Calculated properties

cubic lithium sulfide, ε_biax = +2.4% in the (110) plane / SevenNet-l3i5 (machine-learned potential) / E_strained − E_unstrained 4.563 meV atom⁻¹ / average in-plane stress (tensile positive) 1.859 GPa